Calculated properties

formula	symmetry	theory	modulus of rigidity (Hill average) [GPa]	polycrystalline Young's modulus (Hill) [GPa]	elastic stiffness constant C11 [GPa]	elastic stiffness constant C12 [GPa]	elastic stiffness constant C13 [GPa]	elastic stiffness constant C33 [GPa]
Sc3NiZn2	P4/mmm	PET-OMat-S (machine-learned potential)	38.93	100.5	122.3	57.45	65.19	103.3